{"formula": "Mn3Ga", "sg": "Pm", "case": "+0.75% biaxial strain in the (001) plane", "xc": "PBEsol", "computed energy band gap [eV]": 0.00, "experiment": "unstrained Mn3Ga (tetragonal DO22, I4/mmm): band gap 0 eV (a metal, no gap)"}
{"formula": "CdBr2", "case": "sheet, +0.75% biaxial strain in its plane", "xc": "PBE", "computed energy band gap [eV]": 3.22}
{"formula": "monoclinic CdCuS₂", "sg": "C2/m", "case": "using the CuZnS₂ cell parameters", "xc": "PBEsol", "computed energy band gap [eV]": 0.00}
{"formula": "BN (boron nitride)", "case": "two-dimensional structure", "xc": "HSE06@PBE", "computed energy band gap [eV]": 5.65}
{"formula": "monoclinic VInY₂O₇", "sg": "Cm", "xc": "PBE", "computed energy band gap [eV]": 2.98}
{"formula": "orthorhombic Ti₂Ni₃PdSi₂", "sg": "Pmm2", "xc": "PBE", "computed energy band gap [eV]": 0.00}
{"formula": "rhombohedral NaPO₃ (sodium metaphosphate)", "sg": "R3m", "xc": "GW (G0W0@PBEsol)", "computed energy band gap [eV]": 5.82}
{"formula": "hexagonal AlInO₃", "sg": "P6₃/mmc", "xc": "HSE06@PBE", "computed energy band gap [eV]": 4.04}
{"formula": "monoclinic ZnMgCl₄", "sg": "C2/m", "case": "(100)-plane biaxial strain: -0.8%", "xc": "HSE06@PBE", "computed energy band gap [eV]": 5.91}
{"formula": "β-TaNO", "sg": "P21/c", "xc": "PBE", "computed energy band gap [eV]": 1.88, "experiment": "band gap 2.29 eV"}
{"formula": "tetragonal AlAsO₄ (aluminum orthoarsenate)", "sg": "I-4", "case": "(001)-plane biaxial strain: +0.8%", "xc": "PBE", "computed energy band gap [eV]": 4.49}
{"formula": "cubic W₃Cu", "sg": "Fm-3m", "xc": "PBEsol", "computed energy band gap [eV]": 0.00}
{"formula": "tetragonal SiGa", "sg": "I-4m2", "xc": "PBEsol", "computed energy band gap [eV]": 0.00}
{"formula": "rhombohedral GaSb (gallium(III) antimonide)", "sg": "R-3m", "case": "under an applied pressure of 2 GPa", "xc": "HSE06", "computed energy band gap [eV]": 0.00, "experiment": "GaSb (sphalerite, F-43m) at ambient pressure: band gap 0.72 eV (at Γ)"}
{"formula": "trigonal Zn₃HgS₂Se₂", "sg": "P3m1", "xc": "HSE06", "computed energy band gap [eV]": 1.84}
{"formula": "Pb2CoMgO4", "sg": "P4/mmm", "xc": "rVV10", "computed energy band gap [eV]": 0.00}
{"formula": "HfSi2GeO8", "sg": "Pm", "xc": "HSE06", "computed energy band gap [eV]": 5.45}
{"formula": "tetragonal potassium hexabromostannate(IV)", "sg": "P4/mnc", "case": "(001)-plane biaxial strain: +1.2%", "xc": "PBE0@PBE", "computed energy band gap [eV]": 3.31}
{"formula": "monoclinic Al₅GaSb₆", "sg": "Cm", "xc": "r2SCAN", "computed energy band gap [eV]": 1.17}
{"formula": "tetragonal Sn₅ZnO₆", "sg": "P4mm", "xc": "HSE06@PBE", "computed energy band gap [eV]": 0.99}
{"formula": "orthorhombic Ti₂SnPb₃O₉", "sg": "Cmmm", "case": "under an applied pressure of 1.5 GPa", "xc": "PBE", "computed energy band gap [eV]": 2.26}
{"formula": "orthorhombic VTa₃O₁₀", "sg": "Amm2", "xc": "HSE06", "computed energy band gap [eV]": 3.34}
{"formula": "GaAlAsSb", "sg": "R3m", "case": "+1% uniaxial strain along [0001]", "xc": "HSE06@PBE", "computed energy band gap [eV]": 0.99}
{"formula": "zinc-blende CdSe", "sg": "F-43m", "xc": "GW (G0W0@PBEsol)", "computed energy band gap [eV]": 1.31, "experiment": "band gap 1.7 eV (zincblende, 300 K)"}
{"formula": "monoclinic Al₂Ga₃InN₆", "sg": "Cm", "case": "+3% biaxial strain in (001), no Poisson relaxation", "xc": "PBE", "computed energy band gap [eV]": 1.75}
{"formula": "orthorhombic Nb₂O₅ (diniobium pentoxide)", "sg": "Cmmm", "case": "+2% uniaxial deformation along [001]", "xc": "HSE06@PBE", "computed energy band gap [eV]": 3.35, "experiment": "Nb2O5 (phase not stated): band gap 3.4 eV (n-type)"}
{"formula": "orthorhombic Ti₂CSi", "sg": "Pmm2", "case": "(001)-plane biaxial strain: +2.4%", "xc": "PBEsol", "computed energy band gap [eV]": 0.00}
{"formula": "wurtzite aluminium arsenide", "xc": "GW (G0W0@PBE)", "computed energy band gap [eV]": 2.39, "experiment": "AlAs (cubic, F-43m): band gap 2.16 eV (indirect)"}
{"formula": "tetragonal Ga₃As₂Sb", "sg": "I-4m2", "xc": "PBEsol+D3", "remark": "doubtful: the gap is so narrow that the bands may be crossed or inverted", "computed energy band gap [eV]": 0.13}
{"formula": "rhombohedral Pd₄NaSb₂", "sg": "R-3m", "xc": "PBEsol", "computed energy band gap [eV]": 0.00}
{"formula": "trigonal TiHf₂S₃Se₃", "sg": "P3m1", "xc": "PBE+D3(BJ)", "remark": "doubtful: the gap is so narrow that the bands may be crossed or inverted", "computed energy band gap [eV]": 0.06}
{"formula": "wurtzite zinc monosulfide", "sg": "P6₃mc", "case": "initially wurtzite", "xc": "B3LYP", "computed energy band gap [eV]": 3.82, "experiment": "band gap 3.91 eV (2H, 2 K, gap at Gamma)"}